Calculated properties

Formula; Space group; Functional; Remark; Enthalpy of formation [eV atom⁻¹]; observed
PdTaGe; No. 129; DFT (PBEsol); -; -0.2; -
NaSbSe2; R-3m; WC; -; -0.7; -
Co2V; No. 164; PET-OMat-S (machine-learned potential); -; 0.1; -
TiCu2SrSe4; No. 40; DFT (PBE); -; -0.9; -
Nb3Ta3CN5; No. 8; DFT (PBE); doubtful: it includes the strain energy of another functional's geometry; -1.0; -
GaScN2; No. 166; DFT (LDA); -; -1.3; -
Sn2Al2MnRe; No. 115; PET-OMat-S (machine-learned potential); -; 0.0; -
WTaS2Se2; No. 187; PBE+D3(BJ); -; -0.8; -
Sr2CdWO6; Pmmn; DFT (r2SCAN); -; -2.6; -
Sn2LaCsO6; No. 121; DFT (PBEsol); -; -2.1; -
SnGe2; No. 164; DFT (LDA); -; 0.0; -
GaAuNI; No. 160; DFT (LDA); doubtful: it relaxed to a cell whose proportions differ from the given one's by over 8%; 0.0; -
TiN; No. 194; DFT (PBEsol); doubtful; -1.9; TiN (cubic, Fm-3m): formation enthalpy = -338.1 kJ/mol (298 K)
HgCsSb; No. 194; SevenNet-l3i5+D3(BJ) (machine-learned potential); -; -0.4; -
VCo2Li3O6; No. 12; DFT (PBEsol); -; -1.8; -
CuMn2SSe2; No. 156; DFT (LDA); doubtful: it includes the strain energy of another functional's geometry; -0.2; -